Simulation summary

1. Mg5In2 (#12), indium-site gallium (site 2 of 2), 12.5% Ga substitution: DFT (LDA) density of states within about 0.4 eV of the Fermi energy 0.343 states/eV per atom
2. rock-salt YAs (Fm-3m), neutral Li interstitial, 32-atom cell: WC density of states within about 0.4 eV of the Fermi energy 0.135 states/eV per atom
3. C15 HfZn2 (Fd-3m), neutral Hf-on-Zn antisite, 24-atom cell: DFT-r2SCAN density of states within about 0.4 eV of the Fermi energy 0.848 states/eV per atom
4. alpha-Zr (P63/mmc): DFT-PBE density of states within about 0.4 eV of the Fermi energy 1.085 states/eV per atom
5. Mn (#213): revPBE density of states within about 0.4 eV of the Fermi energy 1.393 states/eV per atom
6. Hf6ZrTiC2N6 (Pm), neutral C vacancy (site 1 of 2), 32-atom cell: DFT-PBE density of states within about 0.4 eV of the Fermi energy 0.332 states/eV per atom
7. Cu2TlSe2 (#139), selenium-site sulfur, 25% S substitution: DFT-PBEsol density of states within about 0.4 eV of the Fermi energy 0.479 states/eV per atom
8. PdCd3 (#221), neutral interstitial palladium, 32 atoms per supercell: DFT-r2SCAN density of states within about 0.4 eV of the Fermi energy 0.303 states/eV per atom